At the PBE0-D3(BJ)//ωB97X-D3(BJ) level, the pre-reactive complex for gas-phase ligand exchange between IrF6 and Al(CH3)3 to form Ir(CH3)F5 and Al(CH3)2F (quartet) (remark: not checked against measurements; strong spin-orbit coupling is left out) shows an enthalpy relative to the separated reactants at 298 K of -187.2 kJ mol⁻¹. According to ωB97M-V//ωB97X-D3(BJ), the gas-phase dissociative electron attachment e⁻ + NtBu → (CH3)2CN + CH3⁻ (parent molecule: tert-butylnitrene) (remark: not checked against measurements) has a 0 K thermochemical limit for the reaction of 0.70 eV.